{"compound": "LaSe2Br2", "space_group": "P-1", "method": "r2SCAN+rVV10", "volume per atom [Å^3/atom]": 32}